According to transition-state theory on HSE06-D3(BJ)//r2SCAN+rVV10, the reaction [C5H7O2]* + HfCp2Me2 → Me* + [C5H7O2]Hf(C5H5)2Me (HfCp2Me2 = bis(cyclopentadienyl)dimethylhafnium) at a full inhibitor layer of acetylacetone (enol) (bound by Hacac + NH2* → C5H7O2* + NH3; 3.4 per nm²), less one molecule per cell, on amorphous Si3N4 with 4.3 NH2 and 4.3 NH per nm² (1.16 nm² cell, gas at 10 Pa) (remark: not checked against measurements; from a constrained structure, not a true saddle; its edge-sharing tetrahedra may be unusually reactive; one patch of a glass that a learned potential made; the slab has a lower form; with estimated vibrations) has a log10 of the rate constant of the reaction from the adsorbed state in s⁻¹ (250 °C) of -33.0.